DFT results

Calculations on Ru at the Σ11 (113)[1-10] symmetric tilt grain boundary in fcc Rh (substituting for Rh, 2.78 solute atoms per nm²) with PBEsol + Landauer transport (remark: the same calculation in r2SCAN missed its lab check on pure metals' clean boundaries; the solute hardly binds there; the solute's site lies off the boundary plane; may not be converged) yield a solute-induced increase in specific grain boundary resistance of 0.029 fΩ m², an areal resistance of 0.230 fΩ m², a 1 − T̄ (T̄ = mean electron transmission probability) of 35.0 % and a ballistic Landauer conductance per unit area of 1.523 ×10¹⁵ S/m².
Calculations on P at the Σ7 STGB (boundary plane (21-30), tilt axis [0001]) in hcp Ru (dopant on Ru site, 3.28 dopant atoms/nm²) with r²SCAN + Landauer transport (remark: this method missed its lab check on pure metals' clean boundaries; the solute changed the boundary's structure; may not be converged) yield a solute-induced increase in specific grain boundary resistance of 0.253 fΩ m², an areal resistance of 0.829 fΩ m², a 1 − T̄ (T̄ = mean electron transmission probability) of 54.8 % and a ballistic Landauer conductance per unit area of 0.6614 ×10¹⁵ S/m².
Calculations on fcc Cu bicrystal with an asymmetric 52.2° Σ75 boundary (3 -4 0)∥(2 -11 10) and interstitial H at the boundary (site at rank 48 of 151 in descending stability according to a machine-learned interatomic potential, solute atoms per area 1.04 nm⁻²) with PBEsol + Landauer transport (remark: the same calculation in r2SCAN missed its lab check on pure metals' clean boundaries) yield a solute-induced increase in specific grain boundary resistance of 0.022 fΩ m², an areal resistance of 0.217 fΩ m², a 1 − T̄ (T̄ = mean electron transmission probability) of 20.2 % and a ballistic Landauer conductance per unit area of 0.9324 ×10¹⁵ S/m².
Calculations on Zn at the Σ3 (112)[1-10] CTB in BCC Mo (dopant on Mo site, 8.22 dopant atoms/nm²) with LAK + Landauer transport (remark: the same calculation in r2SCAN missed its lab check on pure metals' clean boundaries; may not be converged) yield a solute-induced increase in specific grain boundary resistance of 0.447 fΩ m², an areal resistance of 1.12 fΩ m², a 1 − T̄ (T̄ = mean electron transmission probability) of 56.5 % and a ballistic Landauer conductance per unit area of 0.5026 ×10¹⁵ S/m².
With r²SCAN + Landauer transport, we obtain for interstitial F at the Σ3 (112)[1-10] symmetric tilt grain boundary in CsCl-type NiAl (solute coverage of 1.24 nm⁻²) (remark: this method missed its lab check on pure metals' clean boundaries; may not be converged) a solute-induced increase in specific grain boundary resistance of 0.136 fΩ m², an areal resistance of 0.427 fΩ m², a 1 − T̄ (T̄ = mean electron transmission probability) of 30.9 % and a ballistic Landauer conductance per unit area of 0.7237 ×10¹⁵ S/m².
With LAK + Landauer transport, we obtain for S at the Σ11 [1-10] symmetric tilt grain boundary with (113) boundary plane in fcc Ir (dopant on Ir site, 1.17 dopant atoms/nm²) (remark: the same calculation in r2SCAN missed its lab check on pure metals' clean boundaries; may not be converged) a solute-induced increase in specific grain boundary resistance of 0.060 fΩ m², an areal resistance of 0.358 fΩ m², a 1 − T̄ (T̄ = mean electron transmission probability) of 41.8 % and a ballistic Landauer conductance per unit area of 1.166 ×10¹⁵ S/m².
With PBEsol + Landauer transport, we obtain for chlorine replacing aluminum at a Σ5 (310)[001] symmetrical tilt boundary in CsCl-structured RuAl (solute coverage of 3.55 nm⁻²) (remark: the same calculation in r2SCAN missed its lab check on pure metals' clean boundaries; the functionals differ widely on the added resistance) a solute-induced increase in specific grain boundary resistance of 0.040 fΩ m², an areal resistance of 2.27 fΩ m², a 1 − T̄ (T̄ = mean electron transmission probability) of 74.9 % and a ballistic Landauer conductance per unit area of 0.3294 ×10¹⁵ S/m².
Calculations on Ag substituting for Ti at the (011) twin boundary in C54 TiSi₂ (areal solute density 3.53 atoms/nm², lattice parameters ordered a < b < c) with PBEsol + Landauer transport (remark: the same calculation in r2SCAN missed its lab check on pure metals' clean boundaries; may not be converged) yield a solute-induced increase in specific grain boundary resistance of 2.96 fΩ m², an areal resistance of 3.75 fΩ m², a 1 − T̄ (T̄ = mean electron transmission probability) of 69.6 % and a ballistic Landauer conductance per unit area of 0.1858 ×10¹⁵ S/m².
Calculations on Sn_Si at the (112)[1-10] STGB in C11b MoSi₂ (solute coverage of 1.22 nm⁻²) with r²SCAN + Landauer transport (remark: this method missed its lab check on pure metals' clean boundaries; may not be converged; sensitive to the cell, as the crystal has few channels) yield a solute-induced increase in specific grain boundary resistance of -3.8 fΩ m², an areal resistance of 11.1 fΩ m², a 1 − T̄ (T̄ = mean electron transmission probability) of 58.9 % and a ballistic Landauer conductance per unit area of 0.05329 ×10¹⁵ S/m².
With r²SCAN + Landauer transport, we obtain for Al substituting for Sc at the Σ11 (113)[1-10] symmetric tilt grain boundary in L12 Al3Sc (0.9 solute atoms per nm²) (remark: this method missed its lab check on pure metals' clean boundaries; may not be converged) a solute-induced increase in specific grain boundary resistance of -0.18 fΩ m², an areal resistance of 1.56 fΩ m², a 1 − T̄ (T̄ = mean electron transmission probability) of 47.1 % and a ballistic Landauer conductance per unit area of 0.3027 ×10¹⁵ S/m².
With PBEsol + SOC + Landauer transport, we obtain for F solute at the Σ5 (310)[001] STGB in bcc W (interstitial, 3.15 solute atoms/nm²) (remark: the same calculation in r2SCAN missed its lab check on pure metals' clean boundaries; may not be converged) a solute-induced increase in specific grain boundary resistance of 0.28 fΩ m², an areal resistance of 1.52 fΩ m², a 1 − T̄ (T̄ = mean electron transmission probability) of 55.0 % and a ballistic Landauer conductance per unit area of 0.3627 ×10¹⁵ S/m².
Calculations on (101)-twinned MnP-type NiSi with Ni replaced by S at the twin boundary (solute coverage of 0.99 nm⁻²) with r²SCAN + Landauer transport (remark: this method missed its lab check on pure metals' clean boundaries; a lower structure may exist; may not be converged) yield a solute-induced increase in specific grain boundary resistance of -0.090 fΩ m², an areal resistance of 1.59 fΩ m², a 1 − T̄ (T̄ = mean electron transmission probability) of 49.7 % and a ballistic Landauer conductance per unit area of 0.3135 ×10¹⁵ S/m².